Computed values

We ran r²SCAN on the Ba2RbGeO4F(110) surface [I4/mcm, No. 140] and found that its surface energy is 0.70 J/m².